unmodified nickel (111), ordered monolayer of the phosphonic acid C12H27O3P (R-PO(OH)2 → RPO3* + H2, R = dodecyl), grafting density 3.85 molecules/nm², 1 per simulation cell | optB88-vdW on rev-vdW-DF2 geometries (remark: not checked against measurements; uncertain by about 0.2 μB) | change in the ferromagnetic slab's spin moment on coating: 0.6 μB per molecule